With PET-OMat-S (machine-learned potential), we obtain for cubic Cd1 Pt4 U1 in F-43m (remark: not the ground state) a V/N of 18 Å³ per atom. With PET-OMat-S (machine-learned potential), we obtain for Ru3Ni5 in Cmmm a V/N of 12 Å³ per atom. With PET-OMAD-S (machine-learned potential), we obtain for Rh3ReAs4 in Pm (-1% biaxial strain in the (001) plane) a V/N of 15 Å³ per atom. With r²SCAN, we obtain for tetragonal Mg2 N4 Si1 Sn1 in I-42m a V/N of 12 Å³ per atom.